| crystal | space group | case | functional | result |
|---|---|---|---|---|
| MgCdTeS | Pm | +3.6% shear strain between [001] and [010] | GW (G₀W₀@r2SCAN) | calculated band gap 2.23 eV |
| RbCsSc2Se4 | P-6m2 | - | PBEsol | static dielectric constant 15.3 |
| MgZrF6 (magnesium zirconium fluoride) | #225 | - | HISS | calculated smallest direct gap 10.34 eV |
| TiSn3S6Se2 | #166 | - | PBEsol | calculated band gap 0.19 eV |